{"compound": "surface reaction MoOCl3_ads → MoCl3_ads + O_ads on single-crystal Mo(321)", "method": "harmonic transition-state theory on r2SCAN+rVV10//rev-vdW-DF2", "remark": "the same calculation in rev-vdW-DF2 missed its lab check on barriers; it probably has a faster way to split; a reactant or product has no intact minimum; further bonds break past the saddle", "log10 k_fwd (s⁻¹) at 200 °C": 7.8, "log10 k_fwd (s⁻¹) at 300 °C": 8.9, "log10 k_fwd (s⁻¹) at 400 °C": 9.6, "log10 of the reactive sticking coefficient at 300 °C": 0.0}
{"compound": "single Al atom adsorbed on Al(111)", "method": "transition-state theory on r2SCAN+rVV10", "remark": "this method missed its lab check on barriers; only a scale, as the barrier is under 3 kT", "rate constant k_hop(25 °C) per path, easiest direction [s⁻¹]": 5.3e+11, "rate constant k_hop(100 °C) per path, easiest direction [s⁻¹]": 7.7e+11, "rate constant k_hop(250 °C) per path, easiest direction [s⁻¹]": 1.2e+12, "rate constant k_hop(400 °C) per path, easiest direction [s⁻¹]": 1.5e+12}
{"compound": "the gas-phase dissociation Mo(acac) → Mo + acac", "system": "acac: acetylacetonato", "method": "r2SCAN-D4//ωB97X-D3(BJ)", "remark": "not checked against measurements; a ground state's spin is unsure", "bond dissociation energy D_0 [eV]": 3.06}
{"compound": "H interstitial in amorphous InGaZnO4 (cooling rate 270 K/ps)", "system": "mean across samples", "method": "r2SCAN", "remark": "a learned potential made the glass; the activation energy is too high, to judge by measurements", "long-range diffusion barrier relative to the most stable site, q = +1 [eV]": 1.36}
{"compound": "NiAl", "space_group": "Pm-3m", "system": "free-standing 0.72 nm thick (100) film, 5 atomic layers, both faces Al-terminated, with 6.1 O atoms/nm² adsorbed in an ordered layer on the top face, 300 K, current along [010]", "method": "r2SCAN", "remark": "not checked against measurements", "ballistic electrical conductance per unit width with a rigid -0.2 eV shift of the Fermi level [G₀/nm]": 7.40, "ballistic electrical conductance per unit width with a rigid -0.1 eV shift of the Fermi level [G₀/nm]": 7.35, "ballistic electrical conductance per unit width with a rigid +0.1 eV shift of the Fermi level [G₀/nm]": 8.34, "ballistic electrical conductance per unit width with a rigid +0.2 eV shift of the Fermi level [G₀/nm]": 8.37}
{"compound": "the reaction TiCpCl3* → TiCpCl2* + Cl* on Si-terminated C49-TiSi2(021) (axes a < c < b)", "method": "rev-vdW-DF2", "remark": "this method missed its lab check; DFT didn't follow the whole path", "Ea from the adsorbed reactant [eV]": 0.15, "transition-state energy relative to the gas-phase reactant [eV]": -0.35}
{"compound": "dissociation of WHF⁻ into WF⁻ and H in the gas phase", "method": "ωB97M-V//ωB97X-D3(BJ)", "remark": "not checked against measurements; a ground state's spin is unsure", "reaction energy for dissociation at 0 K [eV]": 3.02}
{"compound": "[CuBr(H2O)4]+ in aqueous media", "system": "square pyramidal, doublet", "method": "B3LYP-D4/C-PCM with no outer waters", "highest harmonic vibrational frequency [1/cm]": 3835}
{"compound": "the reaction C2H4* + O* → CH2CH* + OH* on Ru(10-11)", "method": "harmonic transition-state theory on r2SCAN+rVV10//rev-vdW-DF2", "remark": "the same calculation in rev-vdW-DF2 missed its lab check on barriers", "log10 of the forward rate constant in site⁻¹ s⁻¹ at 200 °C and unit coverages": 1.3, "log10 of the forward rate constant in site⁻¹ s⁻¹ at 300 °C and unit coverages": 3.4, "log10 of the forward rate constant in site⁻¹ s⁻¹ at 400 °C and unit coverages": 4.8, "log10 of the reverse rate constant in s⁻¹ at 300 °C, per site at unit coverages": 5.2}
{"compound": "methylated amorphous SiO2 (a model of SiOCH), with 2.8 Si-CH3 and 1.4 OH per nm², carrying the product of O-H* + Ru(C6H6)(chd) → O-Ru(C6H6)(chd·H)*", "system": "reaction Ru(C6H6)(chd·H)* + H2 → RuH(C6H6)(chd·H)* + H* (with that H on an atom that held the fragment), 1.45 nm² supercell, gas pressure 10 Pa", "method": "transition-state theory on ωB97M-V//r2SCAN+rVV10", "remark": "not checked against measurements; a lower path may exist; one patch of a glass that a learned potential made; the slab may have a lower form; with estimated vibrations", "log10(k/s⁻¹) from the adsorbed state at 250 °C": -2.3}
{"compound": "isolated neutral In–Pb atom pair", "system": "lowest-lying state found, central collision (b = 0), energy in the centre-of-mass frame", "method": "scalar-relativistic CCSD(T)", "remark": "not checked against measurements; lacks spin-orbit coupling, which matters here", "minimum approach distance at an energy of 1 eV [Å]": 2.182, "minimum approach distance at an energy of 3 eV [Å]": 2.043, "minimum approach distance at an energy of 10 eV [Å]": 1.813, "minimum approach distance at an energy of 30 eV [Å]": 1.566, "minimum approach distance at an energy of 100 eV [Å]": 1.288}
{"compound": "TiNiSi-type RuScSi", "system": "at the r2SCAN equilibrium geometry, lattice constants ordered b < a < c", "method": "r2SCAN + Boltzmann transport with a constant mean free path", "remark": "not checked against measurements", "Δρ⊥/ρ0 (orbital, averaged over three axes, Bλ = 100 T·nm) [%]": 1.4, "Δρ⊥/ρ0 (orbital, averaged over three axes, Bλ = 1000 T·nm) [%]": 41, "longitudinal orbital MR (three-axis average, field × mean free path = 100 T nm) [%]": 0.81, "longitudinal orbital MR (three-axis average, field × mean free path = 1000 T nm) [%]": 19}
{"compound": "wurtzite AlN alloyed with B at 4.17% of the cation sites", "system": "(0001) film, εxx = εyy = -1%, single SQS cell (Al46B2N48)", "method": "LDA", "remark": "not checked against measurements", "static dielectric tensor component ε11 = ε22 at constant strain (3 ∥ c)": 8.07, "low-frequency dielectric constant for E ∥ c, clamped cell": 9.49}
{"compound": "a regular In-O bond near the interface of amorphous SiO2 on amorphous InGaZnO4 (model 2)", "system": "0.4 Å into the amorphous SiO2 from interface 1, total charge 0, reaction: In-O + NH3 → In-NH2 + H-O", "method": "HISS", "remark": "one path at one site in one model; the bonds that change differ from those named; may include a change elsewhere in the stack; not checked against measurements", "activation energy of the forward reaction [eV]": 3.18, "reverse barrier [eV]": 0.16, "energy of reaction (final minus initial state) [eV]": 3.02}
{"compound": "amorphous In2O3 (a-In2O3)", "system": "In atom (bonded to 5 O; 2.88 Å from the defect) at interstitial H (charge -1; as a hydroxyl; nearest metals In at 2.6 Å, In at 2.6 Å, In at 2.8 Å, In at 2.9 Å and In at 3.0 Å)", "method": "LAK on r2SCAN geometries", "remark": "such values missed their lab check, which had only other elements; a learned potential made the glass; it may ionize in a larger cell; metals trap two of the electrons, and in HSE06 such forms are almost never as stable as charge +1; includes a lasting rearrangement of the glass", "QCC C_Q for In-115 [MHz]": -341}
{"compound": "gas-phase dissociative ionization e⁻ + Ru(dmae)2 → Ru(dmae)⁺ + dmae + 2 e⁻", "system": "dmae: 2-dimethylaminoethoxo", "method": "B2GP-PLYP-D3(BJ)//ωB97X-D3(BJ)", "remark": "not checked against measurements; a ground state's spin is unsure", "0 K thermochemical threshold energy [eV]": 10.99}
{"compound": "CCHCHCHCO adsorbed on the Rh(211) surface", "method": "r2SCAN+rVV10//rev-vdW-DF2", "remark": "the same calculation in rev-vdW-DF2 missed its lab check; the slab's lower magnetic state isn't used", "formation energy w.r.t. CH4(g) + H2O(g) + H2(g) [eV]": 4.85}
{"compound": "InP", "system": "V_In defect, charge -2, spin 1/2, about C3v symmetry, nucleus: In with 4 P at 2.56 Å, 6.36 Å from the atom with the most spin, mean of 3 alike", "method": "HSE06", "remark": "the isotropic part lacks core polarization", "smallest-magnitude principal value of the ¹¹⁵In hyperfine tensor [MHz]": 3.43, "¹¹⁵In A-tensor principal component (middle in magnitude) [MHz]": 3.97, "largest-magnitude principal component of the indium-115 hyperfine interaction [MHz]": 13.7}
{"compound": "wurtzite AlN co-doped with Mg (8.33% of cation sites) and Si (8.33% of cation sites)", "system": "cell and ions relaxed to zero stress, single Al40Mg4Si4N48 SQS cell", "method": "LDA", "remark": "the same calculation in HSE06 missed its lab check", "calculated band-gap energy (counting any defect levels) [eV]": 3.7}
{"compound": "chlorinated monoclinic HfO2(-111), with 2.3 terminal Cl and 6.9 bridging Cl per nm²", "system": "surface Hf atom (bonded to 5 O and 2 Cl; 2.3 Å below the surface's top heavy atom; one of 3 alike)", "method": "PBEsol ΔSCF on r2SCAN+rVV10 geometries", "remark": "its lab check passed, but had no case like this; less sure for a transition metal in a compound", "Hf 4f7/2 chemical shift referenced to the substrate's own Hf 4f7/2 line [eV]": -0.34}
{"compound": "TiCl3 + NH2 dissociation channel of the isolated TiCl3(NH2) molecule", "method": "CCSD(T)//ωB97X-D3(BJ)", "remark": "not checked against measurements; some of this molecule's thresholds have a large triples correction", "bond dissociation energy D_0 [eV]": 3.55}
{"compound": "HCl(ads) on CoSi(100) with Co/Si termination", "method": "detailed balance with unit sticking on r2SCAN+rVV10//rev-vdW-DF2", "remark": "the same calculation in rev-vdW-DF2 missed its lab check on binding energies; the slab's lower magnetic state isn't used", "log₁₀ of the desorption rate coefficient in s⁻¹ at 200 °C": 8.9, "log₁₀ of the desorption rate coefficient in s⁻¹ at 300 °C": 9.8, "log₁₀ of the desorption rate coefficient in s⁻¹ at 400 °C": 10.4}
{"compound": "a-InGaZnO (In:Ga:Zn = 1:3:2)", "system": "O atom (neighbours Ga at 1.88 Å (which has 4 O), Ga at 1.98 Å (4 O), Zn at 2.03 Å (4 O); 2.73 Å from the defect) at interstitial H (charge -1; as H on metal; nearest metals Ga at 1.6 Å, Zn at 2.0 Å, Ga at 2.6 Å, Ga at 2.9 Å and Ga at 3.0 Å)", "method": "r2SCAN ΔSCF", "remark": "not checked against measurements; a learned potential made the glass; usually not the lowest form at this charge; without the cell's charged background, about 0.2 eV higher per unit of positive charge", "ΔBE(O 1s) relative to the O mean in the defect-free film [eV]": -0.06}
{"compound": "AlN", "system": "Si_N defect, defect charge 0, electron spin 1/2, point symmetry ~C1", "method": "PBEsol on HSE06 geometries", "net spin magnetization summed over all Al sites [electrons]": 0.26, "net spin magnetization summed over all N sites [electrons]": 0.31, "net spin magnetization summed over all Si sites [electrons]": 0.44}
{"compound": "gas-phase dissociative ionization e⁻ + AlH(OtBu) → Al(OtBu) + H⁺ + 2 e⁻", "method": "B2GP-PLYP-D3(BJ)//ωB97X-D3(BJ)", "remark": "not checked against measurements", "0 K thermochemical threshold energy [eV]": 14.98}
{"compound": "isolated neutral Mg–Cu atom pair", "system": "pair energy minus the sum of the isolated-atom energies, lowest state found", "method": "scalar-relativistic LDA", "remark": "not checked against measurements", "interaction energy at a separation of 1 Å [eV]": 51.97, "interaction energy at a separation of 1.1 Å [eV]": 32.09, "interaction energy at a separation of 1.2 Å [eV]": 20.18, "interaction energy at a separation of 1.3 Å [eV]": 12.84, "interaction energy at a separation of 1.4 Å [eV]": 8.130, "interaction energy at a separation of 1.5 Å [eV]": 4.991}
{"compound": "isolated neutral Rh–Cd atom pair", "system": "lowest-lying state found, central collision (b = 0), energy in the centre-of-mass frame", "method": "scalar-relativistic ωB97M-V", "remark": "not checked against measurements", "minimum approach distance at an energy of 1 eV [Å]": 2.062, "minimum approach distance at an energy of 3 eV [Å]": 1.935, "minimum approach distance at an energy of 10 eV [Å]": 1.721, "minimum approach distance at an energy of 30 eV [Å]": 1.480, "minimum approach distance at an energy of 100 eV [Å]": 1.197, "minimum approach distance at an energy of 300 eV [Å]": 0.940}
{"compound": "isolated neutral W–Pb atom pair", "system": "lowest-lying state found, central collision (b = 0), energy in the centre-of-mass frame", "method": "scalar-relativistic PBE0", "remark": "not checked against measurements", "minimum approach distance at an energy of 300 eV [Å]": 1.033, "minimum approach distance at an energy of 1000 eV [Å]": 0.785, "minimum approach distance at an energy of 3000 eV [Å]": 0.592}
{"compound": "SiCl3N(CH3)2* ⟶ SiCl2N(CH3)2* + Cl* dissociation on the mixed Ru/Si-terminated (110) facet of RuSi (CsCl type)", "method": "harmonic transition-state theory on RPBE//rev-vdW-DF2", "log10 of the reverse rate constant in s⁻¹ at 300 °C, per site at unit coverages": -1.0, "log10 of the reactive sticking coefficient at 300 °C": -20.6}
{"compound": "ZrTe3", "space_group": "P21/m", "system": "r2SCAN structure, axes b < a < c", "method": "HSE06 + Boltzmann transport with a constant mean free path", "remark": "the same calculation in r2SCAN missed its lab check; without dispersion, so weakly bound layers or chains may lie too far apart; so anisotropic that a polycrystal's value can lie far from the mean; numerically unsure, as it hardly conducts in one direction", "1/(e·abs(mean RH)) at 295 K [×10²² cm⁻³]": 0.147}
{"compound": "process SiHFClBr(g) + e⁻ → SiFClBr(g) + H⁺(g) + 2e⁻", "method": "PBE0-D3(BJ)//ωB97X-D3(BJ)", "remark": "not checked against measurements", "0 K thermochemical threshold energy [eV]": 17.37}
{"compound": "GaN", "system": "N_i defect, charge +2, spin 1/2, about C1 symmetry, nucleus: Ga with 4 N at 1.88 to 2.05 Å, 2.7 Å from the atom with the most spin", "method": "PBEsol on HSE06 geometries", "⁶⁹Ga quadrupolar coupling constant CQ [MHz]": 65.7, "site spin magnetisation (Voronoi-cell integration) [electrons]": 0.036}